At the r2SCAN+D3(BJ) level, Al₂Te₂BrI (space group Cm) shows a directionally averaged hole effective mass (harmonic mean) of 0.591 m_e. According to r2SCAN, CsCaAs (space group P4/nmm) (remark: doubtful) has a directionally averaged hole effective mass (harmonic mean) of 1.283 m_e. According to AK13, InAl₄N₅ (space group Imm2) (remark: doubtful) has a directionally averaged hole effective mass (harmonic mean) of 1.277 m_e. At the r2SCAN+SOC level, Al₄SbPBi₂ (space group I4̄) shows a directionally averaged hole effective mass (harmonic mean) of 0.148 m_e.